DFT results

Calculations on an iron-on-cobalt substitution (Fe_Co) (site 1 of 2) in C2Co3O10Se2 (#12) (substitution level 1/6) with vdW-DF2 yield a total spin magnetic moment of the cell of 19 μB and a largest on-site spin moment of 3.589 μB.

Calculations on a carbon-on-nitrogen substitution (C_N) (site 5 of 7) in Al4Ga2InN7 (#160) (substitution level 1/21) with LDA (remark: doubtful: the moment doesn't fit the electron count, so bands are partly filled on this k-mesh) yield a total spin magnetic moment of the cell of 0.744 μB and a largest on-site spin moment of 0.189 μB.

Calculations on a phosphorus-on-oxygen substitution (P_O) in zinc dioxide (#205) (substitution level 1/32) with r2SCAN yield a total spin magnetic moment of the cell of 1 μB and a largest on-site spin moment of 0.112 μB.

Calculations on a neutral Ga-on-P antisite in Ga4Al2PAs5 (R3) (48-atom cell) with HISS (remark: doubtful) yield a total spin magnetic moment of the cell of 2 μB.

Calculations on a cadmium-on-germanium substitution (Cd_Ge) in α-quartz germanium(IV) oxide (substitution level 1/9) with mBEEF yield a total spin magnetic moment of the cell of 2 μB and a largest on-site spin moment of 0.689 μB.

With LDA, we obtain for a selenium-on-bromine substitution (Se_Br) in a sheet of scandium(III) bromide (doped with 4.17% selenium) a total spin magnetic moment of the cell of 1 μB and a largest on-site spin moment of 0.346 μB.

With r2SCAN, we obtain for Rh substituting for Ag in chalcopyrite AgInS2 (I-42d) (12.5% Rh) a total spin magnetic moment of the cell of 2.074 μB and a largest on-site spin moment of 1.352 μB.

With PBEsol, we obtain for a neutral aluminum vacancy defect (v_Al) (site 1 of 2) in Al2NbO8Ta (#8) (36 atoms/cell) a total spin magnetic moment of the cell of 3 μB and a largest on-site spin moment of 0.447 μB.

With PBEsol+SOC, we obtain for Sr substituting for U in UWB4 (Cmmm) (1 in 4) (remark: doubtful) a total spin magnetic moment of the cell of 1.879 μB.

With GAM, we obtain for a neutral lithium vacancy defect (v_Li) (site 2 of 2) in FeLiO3 (#1) (30 atoms/cell) (remark: not the ground state) a total spin magnetic moment of the cell of 17 μB and a largest on-site spin moment of 2.492 μB.

With LDA+U, we obtain for an antimony-on-vanadium substitution (Sb_V) in Cs2F6V (#225) (substitution level 1/4) a total spin magnetic moment of the cell of 4 μB and a largest on-site spin moment of 1.301 μB.

With TASK, we obtain for a phosphorus-on-sulfur substitution (P_S) in Be2SSe (#115) (substitution level 1/16) a total spin magnetic moment of the cell of 1 μB and a largest on-site spin moment of 0.242 μB.

With B1WC, we obtain for a ruthenium-on-cadmium substitution (Ru_Cd) in cadmium(II) selenide (#225) (doped with 3.7% ruthenium) a total spin magnetic moment of the cell of 0.017 μB and a largest on-site spin moment of 0.020 μB.

Calculations on neutral interstitial hydrogen (H_i) in Cu2GeMnS4 (#31) (32 atoms/cell) with MS1 yield a total spin magnetic moment of the cell of 19 μB and a largest on-site spin moment of 4.356 μB.

Calculations on a niobium-on-aluminum substitution (Nb_Al) (next to 1 N) in Al6C3N2 (#166) (substitution level 1/24) with r2SCAN+D3(BJ) (remark: doubtful: the moment doesn't fit the electron count, so bands are partly filled on this k-mesh) yield a total spin magnetic moment of the cell of 1.882 μB and a largest on-site spin moment of 0.654 μB.

Calculations on a lithium-on-copper substitution (Li_Cu) in a sheet of copper metagermanate (substitution level 1/6) with optPBE-vdW yield a total spin magnetic moment of the cell of 4 μB and a largest on-site spin moment of 0.587 μB.